DFT results

compound & symmetry & case & method & remark & result \\
\hline
trigonal Sb3TeSe2 & P-3m1, no. 164 & - & r²SCAN+D4 & - & E_form -0.2 eV per atom \\
tetragonal Al2SnTe & P-4m2, no. 115 & - & r²SCAN+rVV10 & - & calculated density 4.14 g/cc; energy relative to competing phases 99 meV per atom; E_coh 3.47 eV per atom \\
monoclinic Nb4Rh2Te13 & C2/m, no. 12 & - & r²SCAN+D4 & - & atomic volume 28 Å³/atom \\
tetragonal BeSnP2 (001) & I-42d, no. 122 & - & r²SCAN+rVV10 & - & surface formation energy 1.2 J/m^2 \\
tetragonal BaGaAlS4 & P4/nbm, no. 125 & - & TASK & - & calculated difference between the minimum direct gap and the fundamental gap with the TASK functional 0.37 eV \\
CdZn3Se4 & P-43m & interstitial Ne & the study of a defect (r²SCAN, against HSE06's band edges) & - & E_form (mid-gap Fermi level, growth conditions favoring the defect) 1.15 eV; formation energy of the interstitial with the Fermi level at midgap, referenced to the pure element 1.15 eV \\
monoclinic MgHg2Te3 & Cc, no. 9 & - & r²SCAN+rVV10 & - & Wulff area ratio A_{hkl}/A_total for the dominant form 33 % \\
NbGe & P213 & interstitial O & r²SCAN & - & excess volume of the cell with one added O atom over the pristine cell 8.7 Å³; net spin moment change of the simulation cell after inserting one oxygen atom 0.00 μ_B \\
Cd2ZnTe3 & Cc & - & HSE06 & - & valence band complexity factor N_v*K* from HSE06 1.3; HSE06 hole effective mass along the lightest direction 0.50 mₑ; m_h* in the heaviest direction (HSE06) 0.57 mₑ; minimum vertical separation between the two highest valence bands near the VBM (HSE06) 0.02 eV; assured N_v*K* for holes (HSE06) 1.3; assured DOS mass m_d* for holes from HSE06 0.64 mₑ \\
Sr3V5O12 & Ia-3d & ion: Cu, by: interstitial, directions: 1 & a search for hops corrected in HSE06 (with a learned potential, which alone relaxed some or all structures) & here with no correction for the supercell's size & HSE06 migration barrier of interstitial Cu along the lowest-energy path 0.729 eV \\
monoclinic Ba2NbO(PO4)2F & P21, no. 4 & - & r²SCAN & - & shear modulus 28 GPa; Young's modulus 70 GPa \\
RbPbCl3 & Pnma & - & r²SCAN+rVV10 & - & calculated density 4.39 g/cc; energy relative to competing phases 18 meV per atom; E_coh 3.37 eV per atom \\